compound & system & theory & remark & result \\
\hline
amorphous oxide with a metal composition of In:Ga:Zn = 3:2:1 & Zn atom (bonded to 4 O; 2.88 Å from the defect) at an O vacancy holding one H (charge -1; as H on metal; the missing O was bonded to 2 In, 1 Ga and 1 Zn; nearest metals Ga at 1.6 Å, In at 2.1 Å, In at 2.2 Å, Zn at 2.9 Å and Zn at 3.0 Å) & LAK on r2SCAN geometries & such values missed their lab check; a learned potential made the glass; it may ionize in a larger cell; metals trap two of the electrons, and in HSE06 such forms are almost never as stable as charge +1 & ⁶⁷Zn NMR quadrupolar coupling parameter C_Q -15.3 MHz \\
indium zinc oxide (amorphous, 1 In per 3 Zn) & Zn atom (bonded to 3 O; to 4 O without the defect; 1.48 Å from the defect) at an O vacancy with one H 3.9 Å away (charge -1; as H on metal; the missing O was bonded to 1 In and 3 Zn; the metals nearest to the vacant site are Zn at 1.5 Å, Zn at 1.7 Å, Zn at 1.8 Å, Zn at 2.6 Å and Zn at 2.9 Å) & LAK on r2SCAN geometries & such values missed their lab check; a learned potential made the glass; metals trap two of the electrons, and in HSE06 such forms are almost never as stable as charge +1 & ⁶⁷Zn NMR quadrupolar coupling parameter C_Q 14.5 MHz \\
indium zinc oxide (amorphous, 1 In per 5 Zn) & Zn atom (bonded to 4 O; 3.78 Å from the defect) at an O vacancy (charge +2; the missing O was bonded to 4 Zn; nearest metals Zn at 1.9 Å, Zn at 1.9 Å, Zn at 2.1 Å, Zn at 2.3 Å and Zn at 3.4 Å) & HSE06 on r2SCAN geometries & such values missed their lab check; a learned potential made the glass; includes a lasting rearrangement of the glass & ⁶⁷Zn NMR quadrupolar coupling parameter C_Q 20.4 MHz \\
amorphous Ga-Zn oxide (Ga:Zn = 1:5) & Zn atom (bonded to 4 O; 2.86 Å from the defect) at interstitial H (charge +1; as a hydroxyl; nearest metals Zn at 2.3 Å, Zn at 2.3 Å, Zn at 2.4 Å, Zn at 2.6 Å and Zn at 2.9 Å) & LAK on r2SCAN geometries & such values missed their lab check; a learned potential made the glass & ⁶⁷Zn NMR quadrupolar coupling parameter C_Q -15.3 MHz \\
gallium zinc oxide (amorphous, 2 Ga per 1 Zn) & Zn atom (bonded to 4 O; to 5 O without the defect; 3.17 Å from the defect) at interstitial H (charge +1; as a hydroxyl; nearest metals Zn at 2.4 Å, Ga at 2.4 Å, Ga at 2.5 Å, Zn at 2.6 Å and Ga at 2.7 Å) & HSE06 on r2SCAN geometries & such values missed their lab check; a learned potential made the glass & ⁶⁷Zn NMR quadrupolar coupling parameter C_Q 20.6 MHz \\
indium zinc oxide (amorphous, 1 In per 1 Zn) & Zn atom (bonded to 4 O and 1 H; to 5 O without the defect; 2.21 Å from the defect) at an O vacancy holding two H (charge 0; as two H on metals; the missing O was bonded to 2 In and 2 Zn; nearest metals Zn at 2.0 Å, In at 2.1 Å, Zn at 2.5 Å, In at 2.7 Å and In at 3.4 Å) & LAK on r2SCAN geometries & such values missed their lab check; a learned potential made the glass; the structure isn't a minimum in HSE06 & ⁶⁷Zn NMR quadrupolar coupling parameter C_Q 21.3 MHz \\
indium zinc oxide (amorphous, 5 In per 1 Zn) & Zn atom (bonded to 4 O at 1.93 to 1.98 Å), pristine, quenched model 7 & r2SCAN with semicore states & such values missed their lab check; a learned potential made the glass & ⁶⁷Zn NMR quadrupolar coupling parameter C_Q 12.3 MHz \\
gallium zinc oxide (amorphous, 1 Ga per 1 Zn) & Zn atom (bonded to 4 O and 1 H; to 4 O without the defect; 2.11 Å from the defect) at interstitial H (charge -1; as H on metal; nearest metals Ga at 1.5 Å, Zn at 2.1 Å, Ga at 2.7 Å, Zn at 2.9 Å and Ga at 3.1 Å) & r2SCAN & such values missed their lab check; a learned potential made the glass; usually not the lowest form at this charge; includes a lasting rearrangement of the glass & ⁶⁷Zn NMR quadrupolar coupling parameter C_Q -23.8 MHz; quadrupolar asymmetry parameter η$_Q$ 0.68 \\
amorphous oxide with a metal composition of In:Ga:Zn = 1:3:6 & Zn atom (bonded to 4 O; to 5 O without the defect; 2.31 Å from the defect) at an O vacancy holding one H (charge +1; as H on metal; the missing O was bonded to 1 Ga and 3 Zn; nearest metals Ga at 1.8 Å, Zn at 2.0 Å, Zn at 2.3 Å, Zn at 2.8 Å and Ga at 3.4 Å) & r2SCAN & such values missed their lab check; a learned potential made the glass; the sign means little, as η is near 1 & ⁶⁷Zn NMR quadrupolar coupling parameter C_Q -39.7 MHz; quadrupolar asymmetry parameter η$_Q$ 0.98 \\
amorphous oxide with a metal composition of In:Ga:Zn = 1:4:1 & Zn atom (bonded to 4 O; 3.68 Å from the defect) at interstitial H (charge +1; as a hydroxyl; nearest metals Ga at 2.4 Å, Ga at 2.4 Å, Zn at 2.4 Å, Ga at 2.8 Å and Zn at 3.1 Å) & r2SCAN & such values missed their lab check; a learned potential made the glass & ⁶⁷Zn NMR quadrupolar coupling parameter C_Q 28.3 MHz; quadrupolar asymmetry parameter η$_Q$ 0.48 \\
amorphous oxide with a metal composition of In:Ga:Zn = 2:1:3 & Zn atom (bonded to 4 O; 3.17 Å from the defect) at an O vacancy with one H 2.6 Å away (charge -1; as H on metal; the missing O was bonded to 3 In and 1 Zn; the metals nearest to the vacant site are In at 1.8 Å, Zn at 2.3 Å, In at 2.3 Å, In at 2.6 Å and Zn at 2.8 Å) & r2SCAN & such values missed their lab check; a learned potential made the glass; it may ionize in a larger cell; metals trap two of the electrons, and in HSE06 such forms are almost never as stable as charge +1 & ⁶⁷Zn NMR quadrupolar coupling parameter C_Q 23.9 MHz; quadrupolar asymmetry parameter η$_Q$ 0.83 \\
gallium zinc oxide (amorphous, 5 Ga per 1 Zn) & Zn atom (bonded to 4 O; 3.74 Å from the defect) at an O vacancy (charge +2; the missing O was bonded to 2 Ga and 1 Zn; nearest metals Ga at 1.8 Å, Zn at 2.4 Å, Ga at 2.5 Å, Ga at 3.2 Å and Ga at 3.5 Å) & HSE06 on r2SCAN geometries & such values missed their lab check; a learned potential made the glass & ⁶⁷Zn NMR quadrupolar coupling parameter C_Q 15.0 MHz \\
amorphous oxide with a metal composition of In:Ga:Zn = 10:1:1 & Zn atom (bonded to 4 O at 1.92 to 2.03 Å), pristine, quenched model 5 & LAK on r2SCAN geometries & such values missed their lab check; a learned potential made the glass & ⁶⁷Zn NMR quadrupolar coupling parameter C_Q 19.5 MHz \\
amorphous In-Ga-Zn oxide (In:Ga:Zn = 5:1:6) & Zn atom (bonded to 4 O; 2.09 Å from the defect) at an O vacancy (charge +2; the missing O was bonded to 4 Zn; nearest metals Zn at 2.0 Å, Zn at 2.1 Å, Zn at 2.1 Å, Zn at 2.3 Å and Ga at 3.3 Å) & HSE06 on r2SCAN geometries & such values missed their lab check; a learned potential made the glass & ⁶⁷Zn NMR quadrupolar coupling parameter C_Q 27.8 MHz \\
amorphous In-Zn oxide (In:Zn = 1:2) & Zn atom (bonded to 4 O at 1.92 to 2.02 Å), defect-free, quenched sample 6 & LAK on r2SCAN geometries & such values missed their lab check; a learned potential made the glass & ⁶⁷Zn NMR quadrupolar coupling parameter C_Q -15.8 MHz \\
amorphous In-Ga-Zn oxide (In:Ga:Zn = 1:1:4) & Zn atom (bonded to 4 O; 3.40 Å from the defect) at an O vacancy (charge +2; the missing O was bonded to 1 In and 2 Zn; nearest metals Zn at 1.9 Å, Zn at 2.2 Å, Zn at 2.6 Å, In at 3.0 Å and In at 3.4 Å) & LAK on r2SCAN geometries & such values missed their lab check; a learned potential made the glass; the sign means little, as η is near 1 & ⁶⁷Zn NMR quadrupolar coupling parameter C_Q -16.2 MHz \\